Simulation summary

Crystal & Case & Functional & Result \\
\hline
adsorbed Al(acac)(CH$_{3}$) on ruthenium (0001) & acac: acetylacetonate & rev-vdW-DF2 & nearest-neighbour Al_ads–Ru_surf distance 2.67 Å; nearest-neighbour C_ads–Ru_surf distance 2.23 Å; nearest-neighbour O_ads–Ru_surf distance 2.12 Å; adsorbate Al–C bond length 1.96 Å; maximum C–C bond distance in the adsorbate 1.52 Å; max. Al-O bond length (adsorbate) 1.85 Å \\
Al(EtCp)(CH3) adsorbed on Al-terminated RuAl(100) & - & rev-vdW-DF2 & nearest-neighbour Al_ads–Ru_surf distance 2.51 Å; minimum Al-Al bond length between adsorbate and surface 2.53 Å; nearest-neighbour C_ads–Al_surf distance 2.11 Å; max. Al-C bond length (adsorbate) 2.16 Å; maximum C–C bond distance in the adsorbate 1.60 Å \\